First-principles data

formula & system & method & remark & zero-point energy E$_{ZP}$ [eV] & lowest vibrational frequency in the harmonic approximation [cm⁻¹] & highest ν$_{harm}$ [cm⁻¹] \\
\hline
gaseous CHF2CHF2⁻ & doublet, in loosely held pieces, anion of: 1,1,2,2-tetrafluoroethane & ωB97X-D3(BJ) & the ion is at best metastable & 1.051 & 41 & 3138 \\